Calculated properties

At the DFT (PBEsol) level, a neutral Ba vacancy in BaCu in R-3m (28-atom cell, Ba-rich) shows a ΔE_f of 1.97 eV. At the rVV10 level, a neutral platinum-site vacancy (site 2 of 3) in TiPt3SSe7 in Cm, #8 (24-atom cell, from the pure elements) (remark: doubtful: it relaxed to a cell whose proportions differ from the given one's by over 8%) shows a ΔE_f of 2.59 eV. At the OFR2 level, a neutral C vacancy (next to 5 Ti and 1 V) in Ti5VC3N3 in Pm (24-atom cell, from the pure elements) (remark: doubtful: it includes the strain energy of another functional's geometry) shows a ΔE_f of 1.21 eV. At the DFT (r2SCAN) level, a neutral N interstitial in HfPt7 in C2/m (32-atom cell, Pt-rich) shows a ΔE_f of 2.93 eV.